Computed values

With r²SCAN+rVV10, we obtain for K<sub>2</sub>SCl<sub>6</sub> in Fm-3m, no. 225 a shortest S–Cl distance of 2.32 Å and a shortest K–Cl distance of 3.40 Å.
Calculations on VInF<sub>2</sub> in R-3m, no. 166 with r²SCAN+U+rVV10 yield a shortest V–F distance of 2.09 Å and a shortest In–F distance of 3.18 Å.